Simulation summary

tellurium-doped Si3Ge (P-4m2) with [Te_Ge] = 1.5×10²¹ cm⁻³ (12.5% of that sublattice), neutral dopants arranged periodically in an ordered alloy, fixed undoped r2SCAN cell, without spin-orbit interaction / TASK on r2SCAN geometries (remark: the same calculation in HSE06 missed its lab check) / optical effective mass (undoped host with as many electrons in rigid bands) 0.455 m_e / unscreened plasma energy (undoped host with as many electrons in rigid bands) 3.02 eV
amorphous InGaZnO4 (a-InGaZnO4), mean spectrum of 8 random O atoms, pristine structure from quench run 6, 1 eV line broadening, absolute energy scale set by the measured peak of ZnO / r2SCAN with half a core hole (remark: such values missed their lab check; a learned potential made the glass) / onset of the O K-edge absorption (where the cross-section reaches 0.25 Mb) 532.10 eV / centroid of the O K-edge absorption (over 528 to 548 eV) 538.89 eV / peak energy of the O K-edge absorption (1st of 2 peaks) 535.2 eV / peak energy of the O K-edge absorption (2nd of 2 peaks) 537.5 eV
cubic RhAl (Pm-3m, No. 221), Cl_i, energetically preferred site, Cl with 2 Al and 4 Rh neighbors, referenced to Cl2 gas / r2SCAN+rVV10 on rescaled r2SCAN geometries (remark: not checked against measurements; the small cell strains the interstitial, raising its energy) / solution energy (without zero-point energy) 7.16 eV / solution energy (with zero-point energy from r2SCAN) 7.21 eV
hexagonal TaN (P-6m2, No. 187), free-standing 0.72 nm thick (0001) film, 5 atomic layers thick, Ta-terminated top and bottom, top side covered with 6.7 ordered Cl adatoms per nm², current in the [11-20] direction at 300 K / PBEsol + non-self-consistent spin-orbit coupling on rescaled r2SCAN geometries (remark: not checked against measurements; a slightly lower magnetic state may exist; the adsorbed atoms are so close that they probably repel and overlap; for the clean film: functionals differ widely on its moments) / ratio to the clean film's ballistic conductance (along the same crystal direction) 0.530
reactant complex of the gas-phase reaction Hf(CH3O)(MeCp)2(CH3) + B(OH)(OSiH3)2 → Hf(OB(OSiH3)2)(CH3O)(MeCp)(CH3) + MeCpH, singlet; second reactant: a molecular model of boron's hydroxyl; surface modeled: silica; MeCpH: 1-methylcyclopentadiene / ωB97M-V//ωB97X-D3(BJ) (remark: not checked against measurements) / enthalpy at 298 K relative to the separated reactants -69.1 kJ/mol
Mg(OH)⁻ formation by electron attachment to gas-phase MgF(OH) with loss of a neutral fluorine atom / r2SCAN-D4//ωB97X-D3(BJ) (remark: not checked against measurements) / thermochemical threshold energy at 0 K 4.90 eV
trigonal Te (P3121, No. 152), Ru_i, chemical potentials referenced to the elemental phases / r2SCAN+rVV10 with HSE06 band edges (remark: an unsure finite-size correction; a lower state may be missing; not checked against measurements) / formation energy with Fermi level in mid gap 1.34 eV / most stable charge with Fermi level in mid gap 1 e
Ru(CH3)(CO)2(ads) → Ru(CH3)(CO)(ads) + CO(ads) on Ru(0001) / rev-vdW-DF2 / Ru-O distance in the transition state (breaking bond) 2.83 Å / magnitude of the transition state's imaginary frequency (rigid slab) 86 cm-1 / net Bader charge on the adsorbate in the transition state -0.69 e / zero-point correction to the forward barrier -0.01 eV
hydrolytic scission of the Si–N linkage of Si(OSiH3)2(NH2)-NHSiH3, a molecular model of silicon oxynitride, facilitated by H3PO4 in aqueous medium, 3 additional explicit water molecules, 1 M etchant, associative mechanism / ωB97M-V/SMD//B3LYP-D4 (remark: this method missed its lab check) / Gibbs energy of the reactant complex relative to the separated reactants (25 °C) 9.2 kJ/mol / Gibbs energy of the first transition state relative to the separated reactants (Si-O forms, 25 °C) 18.0 kJ/mol / Gibbs energy of the first intermediate relative to the separated reactants (adduct, 25 °C) -23.4 kJ/mol / Gibbs energy of the second transition state relative to the separated reactants (H transfer, 25 °C) 20.5 kJ/mol / Gibbs energy of the second intermediate relative to the separated reactants (adduct, 25 °C) -16.4 kJ/mol / Gibbs energy of the third transition state relative to the separated reactants (Si-O forms, 25 °C) 8.4 kJ/mol
non-crystalline Si3N4, one Ne atom, transition-state structure in the ring of 5 Si and 5 N forming one cell's limiting constriction, whose centre lies 1.69 Å from the nearest atom of the undistorted network, shortest contact 2.07 Å from guest Ne to host N / r2SCAN+rVV10 (remark: a learned potential made the glass) / harmonic wavenumber of the guest with the glass held still (highest mode) 580 cm-1 / harmonic wavenumber of the guest with the glass held still (2nd highest mode) 360 cm-1
RuOI2⁻ formation by electron attachment to gas-phase RuO2I2 with loss of a neutral oxygen atom / PBE0-D3(BJ)//ωB97X-D3(BJ) (remark: not checked against measurements) / thermochemical threshold energy at 0 K 0.89 eV
gas-phase oxidative addition Ru(dmbd)(CO)2 + SiH2Cl2 → RuH(SiHCl2)(dmbd)(CO)2, dmbd: 2,3-dimethylbutadiene / ωB97X-D3(BJ) (remark: the bond is only partly broken in the product) / reaction entropy at 298 K and 1 bar -188.2 J/(mol K) / zero-point contribution to the reaction enthalpy 5.9 kJ/mol
hydrolytic cleavage of the Si–H bond in Si(SiH3)(OH)2-H (a cluster representing silicon) in liquid water, associative pathway in pure water, 3 extra explicit H2O / PBE0-D3(BJ)/SMD//B3LYP-D4 (remark: this method missed its lab check; in ωB97M-V/SMD it lies below a neighboring minimum, so is no barrier from that side) / Gibbs energy of the first transition state relative to the separated reactants (Si-O forms and 2 H transfers, 25 °C) 79.0 kJ/mol
wurtzite-type Al0.75Sc0.25N substituted with calcium on 12.5% of the cation sites and compensating nitrogen vacancies on 4.17% of the nitrogen sites, relaxed lattice parameters and positions (zero stress), one Al30Sc12Ca6N46 SQS, no configurational averaging / r2SCAN+rVV10 / volume per cation site 23.66 Å³ / c/a ratio 1.487 / mean internal parameter u 0.4200
a Ga dangling bond (backed by three N) near the interface of SiO2 on the polar faces of GaN, 0.7 Å into the GaN from interface 1, the Ga face, (0001), of GaN against SiO2, total charge 0, reaction: among the atoms of Ga• + HCl, a step that breaks O-H and forms Ga-Cl / RPBE (remark: one path at one site in one model; a more direct path may be much lower; a doubtful saddle; no saddle lies above both ends; the products have a lower arrangement; not checked against measurements) / reverse barrier 0.00 eV
Si, Sc_Si, charge +1, atom: Sc with 9 Si at 2.57 to 3.18 Å, part of the defect / r2SCAN ΔSCF (remark: such values missed their lab check, which had only other elements; one k-point can split like atoms by about 0.3 eV) / core-level Sc 2p binding-energy shift (relative to Sc on Si's site at charge -1) 0.93 eV / initial-state part of the Sc 2p shift (relative to Sc on Si's site at charge -1) 0.92 eV / final-state (screening) part of the Sc 2p shift (relative to Sc on Si's site at charge -1) 0.01 eV
V_O near the HfO2/Si(001) interface, depth 6.6 Å in a-HfO2 from interface 2, the lower face of Si(001), with 3 Hf nearest neighbours / TASK (remark: one site in one model; one charge is only metastable; a lower structure may be missing; the same calculation in HSE06 missed its lab check) / transition level above valence band of Si (+2/+1) 1.32 eV / transition level above valence band of Si (+2/0) 1.16 eV
SiCl adsorbed on (111)-oriented NiSi with Ni/Si termination after predeposition of 13.0 Si atoms/nm², simulation cell of 1.16 nm² in the surface plane / rev-vdW-DF2 (remark: this method missed its lab check on clean surfaces) / formation energy (against SiH4(g), HCl(g) and H2(g)) -1.14 eV / change in adsorption energy from the clean surface (positive if weaker) 0.74 eV
antiparallel bilayer of SnS2 on GaS with its upper layer shifted 5/6 of the cell's long diagonal from AbbA AcB stacking, sites lettered from the bottom, anions in capitals, strained to a common lattice, AbbA BaC is at 1/3 / r2SCAN+rVV10 (remark: not checked against measurements) / energy relative to AbbA BaC stacking 42.96 meV per unit cell / interlayer spacing between the facing atomic planes 3.510 Å / electrostatic potential step (vacuum above minus below) -13.9 mV
the gas-phase dissociative ionization e⁻ + CoCl2Br → CoClBr + Cl⁺ + 2 e⁻ / PBE0-D3(BJ)//ωB97X-D3(BJ) (remark: not checked against measurements) / thermochemical threshold energy at 0 K 14.95 eV
wurtzite AlN with 33.3% Lu on the cation sublattice, (0001) film, -2% epitaxial strain, one Al32Lu16N48 SQS supercell / r2SCAN+rVV10 (remark: this method missed its lab check) / optical permittivity perpendicular to c 5.03 / optical permittivity along c 5.17
SiClOH* → SiOH* + Cl* on the Si-terminated Mo5Si3(110) surface / optB88-vdW//rev-vdW-DF2 (remark: the same calculation in rev-vdW-DF2 missed its lab check) / activation barrier from the adsorbed reactant 0.76 eV
Al,Ce-codoped polar orthorhombic (Pca2_1) HfO2 with Al on 12.5% and Ce on 6.25% of the cation sites and compensating vacancies on 3.12% of the O sites, relaxed lattice parameters and positions (zero stress), one Hf26Al4Ce2O62 SQS, no configurational averaging / HSE06 (remark: not checked against measurements; the polar phase is strongly distorted) / mean optical permittivity 4.32
As(OEt)3 adsorbed on hydroxylated α-Al2O3(0001), with 15.3 bridging OH per nm², coverage 0.73 per nm², intact / r2SCAN+rVV10 / shortest hydrogen bond (O-H···O, from the surface's H to the acceptor) 1.89 Å / largest change in As-O bond length on adsorption 0.024 Å / largest change in C-O bond length on adsorption 0.015 Å
dissociative electron ionisation of an isolated GeH(OH)3 molecule giving neutral Ge(OH)3, H⁺ and 2 outgoing electrons / r2SCAN-D4//ωB97X-D3(BJ) (remark: not checked against measurements) / thermochemical threshold energy at 0 K 16.93 eV
Cu substituting for Al at the Σ5 (310)[001] symmetric tilt grain boundary in CsCl-type RuAl, 1.18 solute atoms per nm² / PBEsol (remark: not checked against measurements) / segregation energy from the same sort of site in bulk RuAl (negative if bound) (most stable site) -0.82 eV
In-Ga-O in the amorphous phase (In:Ga at. ratio 1:1), O atom (bonded to 3 In and 1 Ga; 3.70 Å from the defect) at interstitial H (charge +1; as a hydroxyl; nearest metals Ga at 2.4 Å, Ga at 2.5 Å, In at 2.5 Å, In at 2.6 Å and Ga at 3.1 Å) / LAK on r2SCAN geometries (remark: such values missed their lab check; a learned potential made the glass) / quadrupole coupling C_Q of ¹⁷O 1.90 MHz
initially bare Si0.5Ge0.5(100), with buckled dimers (p(2×2)), after adsorbing 13.1 F per nm², removal of one surface atom as SiF3(g), lateral cell area of 1.23 nm² / rev-vdW-DF2//r2SCAN+rVV10 (remark: not checked against measurements; a rebuilt layer, which a real surface needn't reach; an upper bound; one random arrangement of the alloy) / removal energy (at the easiest site found, with any ligands taken from the surface) 2.61 eV
amorphous In2O3 (a-In2O3), O atom (neighbours In at 2.16 Å (which has 5 O), In at 2.16 Å (5 O), In at 2.23 Å (5 O), In at 2.28 Å (5 O); 2.29 Å from the defect) at an O vacancy (charge +2; the missing O was bonded to 4 In; nearest metals In at 2.2 Å, In at 2.4 Å, In at 2.4 Å, In at 2.7 Å and In at 4.0 Å), 1 eV broadening applied, energy calibrant: measured ZnO peak / r2SCAN with half a core hole (remark: not checked against measurements; a learned potential made the glass) / peak cross-section of the O K-edge absorption (1st of 2 peaks) 1.28 Mb / peak cross-section of the O K-edge absorption (2nd of 2 peaks) 0.86 Mb
H interstitial in amorphous Ga-Zn-O (Ga:Zn = 2:1), E_F − E_CBM = 0, Δμ = 0 with respect to ½H2 / HISS (remark: a learned potential made the glass; not checked against measurements) / standard deviation over samples of the formation energy at the most stable site (charge +1) 0.17 eV / standard deviation over samples of the formation energy at the most stable site (charge -1, counting only the hydride at -1) 0.33 eV
the gas-phase dissociation Si(SiH3)Cl3⁺ → SiCl3 + SiH3⁺ / ωB97M-V//ωB97X-D3(BJ) (remark: not checked against measurements) / dissociation energy at 0 K 1.59 eV
S vacancy near the a-HfO2/monolayer-MoS2 interface, 1.5 Å into the monolayer MoS2 from interface 1, total charge 0, reaction: the S vacancy + H2 → 2 H on its cations / r2SCAN+rVV10 (remark: one path at one site in one model; a lower spin state wasn't relaxed; not checked against measurements) / forward barrier 0.44 eV / reverse barrier 0.87 eV